First-principles data

Q: What does r²SCAN give for tetragonal KLiSe in P4/nmm, #129?
A: The specific heat at constant volume at 298 K is 0.555 J/g·K.